r2SCAN+D3(BJ) gives a sheet of alpha-MgCl2 (1 layer) an IP of 8.62 eV.